{"compound": "4H-silicon carbide", "system": "complex formed by chlorine replacing carbon and phosphorus replacing carbon, 4H polytype, charge -1, spin 1/2, on the hexagonal site of C and the quasi-cubic site of C, about C1 symmetry, nucleus: Si with 4 C at 1.88 to 1.89 Å, 2.68 Å from the atom with the most spin", "method": "r2SCAN on HSE06 geometries", "remark": "probably depends on the cell's size", "net spin on the atom (in its Voronoi cell) [electrons]": 0.057}
{"compound": "hafnia (HfO₂)", "space_group": "Pca2₁, No. 29", "system": "complex formed by yttrium replacing hafnium and yttrium replacing hafnium, charge -1, spin 1/2, about C1 symmetry, nucleus: Hf with 7 O at 2.05 to 2.21 Å, 2.12 Å from the atom with the most spin", "method": "PBEsol on HSE06 geometries", "remark": "this charge is never the stable one; the electron may be partly the host's own", "net spin on the atom (in its Voronoi cell) [electrons]": -0.009}
{"compound": "diamond cubic silicon", "space_group": "Fd3̄m, No. 227", "system": "complex formed by boron at a substitutional site and tellurium at a substitutional site, charge 0, spin 1/2, about Cs symmetry, nucleus: Si with 3 Si at 2.33 to 2.34 Å and 1 Te at 2.66 Å, with the most spin, mean of 2 alike", "method": "HSE", "remark": "the cell is far too small for this state; sensitive to the k-mesh", "net spin on the atom (in its Voronoi cell) [electrons]": 0.083, "net s spin on the atom (in its PAW sphere) [electrons]": 0.002, "net p spin on the atom (in its PAW sphere) [electrons]": 0.026, "net d spin on the atom (in its PAW sphere) [electrons]": 0.001}